formula, symmetry, system, theory, remark, a_iso(²⁷Al) [MHz], ²⁷Al anisotropic hyperfine constant b (A∥ = a + 2b) [MHz]
theta-aluminum(III) oxide, -, "F_O-Mg_Al complex, charge -1, spin 1/2, on the O site with 3 Al at a mean 1.83 Å and the Al site with 6 O at a mean 1.93 Å, about C1 symmetry, nucleus: Al with 4 O at 1.74 to 1.84 Å, 2.63 Å from the atom with the most spin", r²SCAN on HSE06 geometries, this charge is never the stable one; the isotropic part lacks core polarization, 160, 13.4
wurtzite aluminium nitride, "P6₃mc, No. 186", "Na_Al, charge -1, spin 1/2, about Cs symmetry, nucleus: Al with 4 N at 1.81 to 1.91 Å, 5.12 Å from the atom with the most spin, mean of 2 alike", r²SCAN on HSE06 geometries, the isotropic part lacks core polarization, -2.08, 0.38